DFT results

PBE+U predicts that Ba3Cr2Si4O14 (C2, no. 5) has a magnetization M of 0.3 μB/atom.
DFT-PBEsol gives PdCdInZn (P4mm) a V/N of 18 Å³/atom.
DFT-PBEsol gives tantalum niobium phosphide (TaNbP2) (P1, no. 1) an enthalpy of formation of -1.1 eV per atom.
r2SCAN+rVV10 predicts that AlB2N3 (C2/m, no. 12) (at a pressure of 1 GPa) has a calculated min. direct gap of 3.507 eV.